Formula & System & Functional & Remark & Shortest Cl(adsorbate)-Ta(surface) bond length [Å] \\
\hline
adsorption structure of PCl₃ on unterminated cubic TaN(100), distorted & coverage 0.65 per nm², reacted: split into P (on N and Ta) and 3 × Cl (on Ta), 3 P-Cl bonds opened & vdW-DF2 & may include a relaxation of the slab itself; the thin slab distorts; the surface is metastable, as it has a lower form & 2.40 \\